First-principles data

According to r2SCAN+rVV10, orthorhombic Hf₂SnO₆ (space group Pca2₁, #29) has an energy of formation of -3.2 eV per atom. According to r2SCAN+rVV10, PtWSe3 (space group Pm) has an energy of formation of -0.2 eV per atom.